With r2SCAN+rVV10, we obtain for the neutral point defect v<sub>Al</sub> (site 1 of 4) in monoclinic Al<sub>7</sub>Ni<sub>5</sub>Rh<sub>2</sub> (space group P2/m) (supercell size: 28 atoms) a density of states within about 0.4 eV of the Fermi level of 0.468 states/eV per atom.
With HSEsol, we obtain for the point defect Ga<sub>Si</sub> (site 3 of 6) in rhombohedral GeSi<sub>3</sub>C (space group R3m) (1 in every 18 substituted) a density of states within about 0.4 eV of the Fermi level of 0.075 states/eV per atom.
With PBEsol, we obtain for the point defect Zr<sub>In</sub> in CsCl-type InRh (space group Pm-3m) (dopant: Zr, 3.7%) a density of states within about 0.4 eV of the Fermi level of 0.520 states/eV per atom.
With r2SCAN+SOC, we obtain for the point defect Sc<sub>Sr</sub> (site 3 of 4) in monoclinic ordered Sr<sub>0.7</sub>Ca<sub>0.3</sub> (space group C2/m) (dopant: Sc, 7.14%) a density of states within about 0.4 eV of the Fermi level of 1.308 states/eV per atom.
With PBEsol, we obtain for Li substituting for Nb in A15 Nb3Ge (space group Pm-3n) (1 in 24) a density of states within about 0.4 eV of the Fermi level of 0.937 states/eV per atom.
With HISS, we obtain for tetragonal Pt<sub>6</sub>TiMg (space group P4/mmm) a density of states within about 0.4 eV of the Fermi level of 0.450 states/eV per atom.
With r2SCAN+SOC, we obtain for Al substituting for In in BaAg3In4 (space group P4/mmm) (25% Al) a density of states within about 0.4 eV of the Fermi level of 0.420 states/eV per atom.
With rVV10, we obtain for MnCoGa2 (space group P4/mmm) a density of states within about 0.4 eV of the Fermi level of 0.565 states/eV per atom, a spin polarisation near the Fermi level of -19.60 % and a largest spin moment on one atom of 2.529 μB.